Calculated properties

| Compound | Case | Method | Remark | Result |
|---|---|---|---|---|
| GeO$_{2}$ in non-crystalline form | reaction Ge-O + HF → Ge-F + H-O of one molecule with one Ge-O bond, at one 1.76 Å bond picked as typical, with the attacked Ge bonded to O at 1.75, O at 1.76, O at 1.77 and O at 1.77 Å, and the leaving O to 2 Ge at an angle of 126° to the bond | PBE0-D3(BJ) on r2SCAN+rVV10 geometries | barely checked against measurements; a learned potential made the glass; probably about 0.2 eV too low, to judge by coupled cluster on molecules; the attacked bond doesn't fully break | relative TS energy ΔE$_{TS}$ (w.r.t. the gas-phase reactant and guest-free glass) 0.65 eV; energy barrier relative to the most stable pre-reaction complex at the bond 1.09 eV |
| am-InGaZnO$_{4}$ | O atom (neighbours Ga at 1.87 Å (which has 4 O), Ga at 1.96 Å (5 O), Ga at 2.02 Å (6 O), In at 2.21 Å (6 O)), pristine structure from quench run 4, 1 eV line broadening, absolute energy scale set by the measured peak of ZnO | LAK with a full core hole on r2SCAN geometries | not checked against measurements; a learned potential made the glass | X-ray absorption cross-section σ at O K-edge peak 1 of 2 1.06 Mb; O K-edge XAS peak cross-section (peak 2 of 2) 0.84 Mb |
| hydroxylated m-ZrO$_{2}$($\bar{1}$11) with 4.5 bridging OH/nm² | H2O adsorbed on a full inhibitor layer of 3-hexyne (bound by hexyne + H* → C6H11*; 3.0 per nm²), 1.33 nm² supercell, gas pressure 10 Pa | transition-state theory on ωB97M-V//r2SCAN+rVV10 | r2SCAN+rVV10 missed its lab check on layers' densities and losses | log₁₀ of the equilibrium fractional surface coverage of the undissociated molecule at 250 °C, reactions excluded -1.3 |
| amorphous SiO$_{2}$ bearing 4.1 OH groups per square nanometer | C atom (in C4H11O2Si; bonded to 3 H and C) of the adsorbed product of the step O-Si(nPr)(OMe)2* + H2O → O-Si(nPr)(OH)(OMe)* + MeOH (earlier: Si(nPr)(OMe)3 binds at O-H and loses OMe as MeOH), coverage = 0.69/nm2 | PBEsol ΔSCF on r2SCAN+rVV10 geometries | not checked against measurements; one small patch, and a learned potential made the glass; the surface is metastable, as it has a lower form; the product may have lower forms | core-level C 1s binding-energy shift (relative to C bonded to 3 H and C in gaseous Si(nPr)(OMe)3) -0.70 eV |
| initially bare NiAl(110), after adsorbing 4.3 N per nm² | reaction N(g) → N(surface), 0.92 nm² cell | RPBE//r2SCAN+rVV10 | r2SCAN+rVV10 missed its lab check; a rebuilt layer, which a real surface needn't reach | avg. reaction energy, zero to current coverage -4.79 eV |
| baddeleyite-type HfO$_{2}$ | ($\mathrm{Si_{Hf}}$ + $\mathrm{Nb_{Hf}}$) complex, charge +1, C1 symmetry, atom: the defect's Si, with 4 O as neighbours | r²SCAN | - | on-site force constant along the stiffest axis (all other atoms fixed) 40.8 eV/Å²; on-site force constant along the intermediate principal axis (all other atoms fixed) 37.1 eV/Å²; smallest eigenvalue of the on-site force-constant matrix with all other atoms held fixed 26.2 eV/Å² |
| gas-phase dissociation SiCl2(NEt2) → SiCl(NEt2) + Cl | - | r2SCAN-D4//ωB97X-D3(BJ) | not checked against measurements | BDE(0 K) 2.97 eV |
| clean (2 × 1) Si(001) surface | band of the O-H stretch of OH bonded to Si (one mode per cell) at the reacting site after the step H2O(g) → OH* + H* (at the two atoms of one dimer (bare Si and bare Si)), 2.4 nm² surface cell | r2SCAN+rVV10 | the product may have lower forms | harmonic vibrational wavenumber ν̃ 3795 cm⁻¹; 0→1 transition wavenumber (Morse oscillator estimate) 3605 cm⁻¹; harmonic wavenumber ν̃ of the deuterated analogue (D instead of H) 2763 cm⁻¹ |